Simulation summary

A surface Mo atom (bonded to 10 Mo, and to Al of the adsorbate; 0.1 Å below the adsorbate-free surface's top heavy atom) beside intact adsorbed AlCl3 on pristine molybdenum (110) substrate (at a coverage of 0.89/nm²) was studied in r²SCAN on r²SCAN+rVV10 geometries (remark: at best metastable, as a reacted form is lower), where its Bader atomic charge q(Mo) in the electronic ground state equals -0.49 e and its Bader atomic charge q(Mo) in the core-hole final state, hole charge counted equals -0.95 e.